[PBEsol] single Al adatom at a B-type step on Al(111) with Ni in every other edge site (remark: the same calculation in r2SCAN+rVV10 missed its lab check on barriers; a lower route may have been missed; the adatom is metastable, as it's lower once it enters or rearranges the surface; the clean slab's structure differs between functionals; the added element's arrangement is assumed): diffusion barrier for hopping along the lower step edge = 0.766 eV
[RPBE] one Ni adatom at the triangular-microfaceted B step of the Zn(0001) surface (remark: the same calculation in r2SCAN+rVV10 missed its lab check on barriers; the adatom is metastable, as it's lower once it enters or rearranges the surface): diffusion barrier for hopping along the lower step edge = 0.249 eV